{"formula": "InIr₄Y₅", "sg": "P4/mmm", "case": "V_Y× (4-fold site), 40-atom cell, from the pure elements", "xc": "PET-OMat-S (machine-learned potential)", "formation enthalpy [eV]": 3.2}
{"formula": "Ru₇B₃", "sg": "P6₃mc", "case": "Pt_Ru (site 1 of 3), 1 in 28", "xc": "MS-PBEl", "average DOS within approximately ±0.4 eV of the Fermi level [states/eV per atom]": 0.821}
{"formula": "SnZrHfS₆", "sg": "R3", "xc": "r2SCAN+D3(BJ)+SOC", "electron effective mass m* [m₀]": 0.57}
{"formula": "Mo4Ni3", "sg": "P6/mmm", "xc": "SevenNet-0 (machine-learned potential)", "B0 [GPa]": 258}
{"formula": "MoP", "sg": "P6̄m2", "case": "F_P, 25% F", "xc": "r2SCAN meta-GGA", "lattice constant a [Å]": 3.119, "c-axis lattice parameter [Å]": 3.355, "avg. dopant–NN distance (6 neighbors) [Å]": 2.531, "ΔV/V (per-atom volumes) [%]": -1.851}
{"formula": "Ag₃CuCs₄O₄", "sg": "Fmm2", "xc": "DFT (PBEsol)", "remark": "doubtful", "mean clamped-ion dielectric constant": 4.084, "zero-frequency electronic refractive index (directional average)": 2.021}
{"formula": "K2VCl3F", "sg": "Immm", "case": "(010) surface, 4.9 Å film", "xc": "HSE12s", "remark": "not the ground state", "electron affinity (EA) [eV]": 1.4}
{"formula": "Co₃Mo₄", "sg": "Cmmm", "case": "Mo_Co×, 28-atom cell", "xc": "r2SCAN+rVV10", "average DOS within approximately ±0.4 eV of the Fermi level [states/eV per atom]": 0.991}